DFT results

Crystal	Space group	Case	Method	Remark	Result
substitutional H at the Mo site 0.6 Å below the Si-terminated Mo3Si(110) surface	-	H sits at the side of the vacancy, whose formation is included	RPBE on rescaled rev-vdW-DF2 geometries	the same calculation in rev-vdW-DF2 missed its lab check on pure metals	substitution energy of H for Mo, H from gaseous ½ H2, Mo returned to solid Mo 1.70 eV; segregation energy relative to the equivalent site 4.1 Å below the surface (negative if this site is favored) -0.43 eV
gas-phase dissociative electron attachment e⁻ + Cu(nacnac)(SMe2) → Cu(SMe2)⁻ (as loosely held pieces) + nacnac	-	nacnac: N,N'-dimethyl-2,4-pentanediiminato	r2SCAN-D4//ωB97X-D3(BJ)	not checked against measurements; a ground state's spin is unsure	thermodynamic threshold (T = 0 K) 3.33 eV
tungsten monocarbide (WC)	P-6m2	V_W–F complex, F next to 2 W and 6 C, including the vacancy's formation, F taken from HF with release of H2, removed W referred to the pure element	r2SCAN	not checked against measurements	dissolution energy neglecting zero-point vibrations 8.13 eV; dissolution energy including zero-point vibrational energy 8.10 eV
Si dangling bond (backed by three C) with added O near the interface of nitrided SiO2 on the polar faces of 4H-SiC	-	0.7 Å into the 4H-SiC from interface 1, the Si face, (0001), of 4H-SiC against nitrided SiO2	HISS	one site in one model; the site was built around H, so may be tight; a lower structure may be missing; not checked against measurements	energy gain on capture of a free O atom (positive if bound) without change of the charge state 0 4.73 eV
amorphous In-Ga-Zn oxide (In:Ga:Zn = 5:1:3)	-	In atom (neighbours O at 2.07, 2.13, 2.14, 2.16 and 2.26 Å; nearest metal Zn at 3.09 Å; 3.61 Å from the defect) at interstitial H (charge +1; as a hydroxyl; nearest metals In at 2.5 Å, In at 2.6 Å, Zn at 2.6 Å, In at 2.7 Å and Zn at 2.7 Å)	r2SCAN ΔSCF	not checked against measurements; a learned potential made the glass; without the cell's charged background, about 0.2 eV higher per unit of positive charge	core-electron binding energy shift ΔCEBE of In 3d from the In mean in the defect-free film 0.21 eV
SiH3N(CH3)2 adsorbate on RuSi(110) in the CsCl structure, terminated by both Ru and Si, carrying 14.4 preadsorbed Si per nm²	-	0.97 nm² cell	r2SCAN+rVV10//rev-vdW-DF2	the same calculation in rev-vdW-DF2 missed its lab check on clean surfaces; it may split as it lands; it binds differently on the clean surface	shift in adsorption energy vs. the clean surface (positive if weaker) 1.61 eV
HfSiO4	I41/amd	vanadium (V, which isn't a vacancy) on Hf's site, charge -1, spin 1, about Cs symmetry, nucleus: V with 7 O at 2.01 to 2.28 Å, part of the defect and with the most spin	PBEsol on HSE06 geometries	transition-metal guests' couplings missed their lab check; the orbital term is left out, and may be large	isotropic hyperfine constant a_iso of vanadium-51 -136 MHz; ⁵¹V anisotropic hyperfine coupling constant b (A_∥ = A_iso + 2b) 37.6 MHz
reaction AlH3(N(CH3)3)* → AlH3* + N(CH3)3* on Al-terminated θ-CuAl2(001) precovered with 0.5 iPr-amd per nm²	-	1.83 nm² cell, iPr-amd: N,N'-diisopropylacetamidinate	optB88-vdW//rev-vdW-DF2	the same calculation in rev-vdW-DF2 missed its lab check on clean surfaces' barriers; only an estimate, as no saddle converged	intrinsic activation energy of the surface step, from the adsorbed reactant 0.71 eV; transition-state energy referenced to the vapor-phase reactant -0.94 eV
otherwise clean AlN(10-10)	-	reaction GaCl2* → GaCl* + Cl* (decomposition of an adsorbed fragment; the group's Cl moves to a surface Al atom that is three or more bonds from its site, and its Ga atom bonds to a surface N atom that is two bonds from its site) at two bonded surface atoms (Al-H and N-GaCl2), 1.23 nm² cell	HSE06-D3(BJ)//r2SCAN+rVV10	its k-points omit Γ, so the gap may be too wide; the surface rearranged as it relaxed	computed HOMO–LUMO gap of the thin slab at the TS (including surface states) 3.44 eV; computed final-state thin-slab band gap (products adsorbed, surface states included) 3.46 eV
near-interface O vacancy in a-SiO2/β-Ga2O3(010)	-	0.8 Å into the β-Ga2O3 from interface 1, at a site bonded to 2 Ga + 1 Si	TASK	one site in one model; a metastable level in HSE06; includes a wider rearrangement of the stack; the same calculation in HSE06 missed its lab check	ε(+2/+1) above the β-Ga2O3 valence band maximum 2.19 eV
bare Ti(0001)	-	C atom (in C6H12NSi2; bonded to 3 H and Si; C-Si 1.86 Å) of reacted SiMe3(NHSiMe3) (split into C6H12NSi2 (on Ti) and 7 × H (on Ti)), coverage 0.84 per nm²	r2SCAN on r2SCAN+rVV10 geometries	other products may be lower; the hole is probably overscreened in this small cell; a charge-transfer final state, so the main line may lie higher	Bader atomic charge q(C) in the core-hole final state, hole charge counted -1.38 e; gain in QTAIM electron population of the adsorbate due to the core hole (exaggerates the charge transfer) 0.64
Sc(acac)3 adsorbed on Al/Sc-terminated Al3Sc(111) precovered with 2.5 CH3CH(CH2)CH3 per nm²	-	2.03 nm² cell, acac: acetylacetonate	r2SCAN+rVV10//rev-vdW-DF2	a rough estimate, and no saddle	ΔE_pen of the molecule through the layer, relative to the free gas-phase molecule 0.09 eV